DFT results

Si in Fd-3m, 90° Shockley partial, Burgers vector 1/6⟨112⟩, line along ⟨110⟩, glide plane (111), core structure: glide set, with the single-period reconstruction, dipole array with cores 19 Å apart | DFT-r2SCAN (remark: not checked against measurements) | smallest bond angle (at the core) 97 degrees | largest bond angle (at the core) 134 degrees | lowest change in an atom's Voronoi volume from the bulk (at the core) -6.1 % | highest change in an atom's Voronoi volume from the bulk (at the core) 6.3 %
Ni2Si in Pnma, (101) surface, outer planes as cut: Ni/Ni/Si/Ni at depths of 0.0/0.9/1.1/1.4 Å, axes: 5.0 × 3.7 × 7.0 Å | RPBE//rev-vdW-DF2 (remark: not checked against measurements) | surface energy (at mid-range chemical potentials) 1.95 J/m2
a shorted capacitor of polar (Pca21) Hf0.5Zr0.5O2 (001) between Mo(110) electrodes, 8 cation planes thick, ordered alloy, bcc Mo strained to fit the film, abrupt single-domain model, polarization counted from cubic fluorite, with Al in place of all the outermost cations and 1/2 O removed for each outermost cation at its top interface, polarized toward the top interface | PBEsol on r2SCAN+rVV10 geometries (remark: the same calculation in HSE06 missed its lab check) | electron barrier (interface that the polarization points away from) 1.32 eV | electron barrier (interface that the polarization points toward) 0.78 eV | hole barrier (interface that the polarization points away from) 2.70 eV | hole barrier (interface that the polarization points toward) 3.24 eV
initially bare amorphous InGaZnO₄ slab with 1.7 O/nm² removed and 2 Cl added in place of each, reaction O(surface) + Cl2(g) → 2 Cl(surface) + 1/2 O2(g), 1.16 nm² cell | r2SCAN+rVV10 (remark: not checked against measurements; one patch of a glass that a learned potential made) | mean reaction energy (from zero up to this coverage) -2.29 eV
elementary step CH₃C(CH₃)N* + * → CH₃C(CH₂)N* + H* on Mo₃Si(110) with Si termination | harmonic transition-state theory on rev-vdW-DF2 (remark: this method missed its lab check on barriers) | log10 of the forward rate constant in s⁻¹ (200 °C) 2.8 | log10 of the forward rate constant in s⁻¹ (300 °C) 4.4 | log10 of the forward rate constant in s⁻¹ (400 °C) 5.6 | log10 of the backward rate constant in s⁻¹ (300 °C, per site at unit coverages) 6.9
N3≡Ga• dangling bond near the SiO₂/GaN polar-face interfaces, 0.7 Å into the GaN from interface 1, the Ga face, (0001), of GaN against SiO2, total charge 0, reaction: among the atoms of Ga• + HF, a step that breaks N-Ga, Ga-F and O-H and forms Ga-H, Ga-F and Ga-O | RPBE (remark: one path at one site in one model; not checked against measurements) | energy of the initial state relative to the neutral dangling bond alone and HF in the gas -0.64 eV | energy of the final state relative to the neutral dangling bond alone and HF in the gas 0.78 eV | reaction energy from separated reactants to separated products 1.18 eV
N₂H₄* + F* → NH₂NH* + HF* over Mo(110) at an F precoverage of 10.7 per nm², 1.12 nm² cell | r2SCAN+rVV10//rev-vdW-DF2 (remark: the same calculation in rev-vdW-DF2 missed its lab check on clean surfaces' barriers; the layer has a lower arrangement that the search missed; the layer rearranges into a higher form than its reference, and a lower one may exist) | energy of the transition state less that on the clean surface, both relative to the gas 0.26 eV
MFM capacitor of tetragonal (P4mm) PbTiO₃ (001) with its TiN(001) top and bottom electrodes shorted, 16 cation planes thick, ending in TiO2 below and PbO above, rock-salt TiN strained to fit the film, abrupt single-domain model, polarized away from the top interface | r2SCAN+rVV10 (remark: not checked against measurements; the electrode is strained by up to 8.1%; carriers spilled into the film in r2SCAN+rVV10, so barriers and fields reflect a pinned band edge, not the interface) | out-of-plane polarization in the film's middle as a share of the bulk's 92 %
vanadium–cesium neutral-atom pair in isolation, lowest electronic state found, classical scattering by the repulsive part of the potential, V striking Cs at rest, by laboratory energy | scalar-relativistic r2SCAN (remark: not checked against measurements) | nuclear stopping cross section (at 138 eV) 264 eV Å² | nuclear stopping cross section (at 415 eV) 482 eV Å² | nuclear stopping cross section (at 1383 eV) 829 eV Å² | nuclear stopping cross section (at 4150 eV) 1290 eV Å²
N_O in amorphous In-Ga-Zn-O (In:Ga:Zn = 4:1:1), at an O site originally bonded to Ga at 1.98 Å, Zn at 2.05 Å, In at 2.11 Å, In at 2.21 Å | DFT-HSE06 (remark: a learned potential made the glass; not checked against measurements, and a related check on crystals missed; a single hole may be bound too weakly; one site in one model; may include the glass's own relaxation; includes a lasting rearrangement of the glass) | effective correlation energy U -0.93 eV
gaseous BCl2(OH), name: dichloro(hydroxy)borane | B2GP-PLYP-D3(BJ)//ωB97X-D3(BJ) (remark: not checked against measurements) | vertical ionization energy 11.76 eV | adiabatic ionization energy 11.21 eV
baddeleyite (zirconium dioxide), interstitial Ti atom (Tiᵢ), in the lowest form on its migration path | DFT-r2SCAN (remark: not checked against measurements) | relaxation volume (charge +2, Fermi level at the valence band top) 5.4 Å³ | relaxation volume (charge +2, Fermi level at the conduction band bottom) 5.6 Å³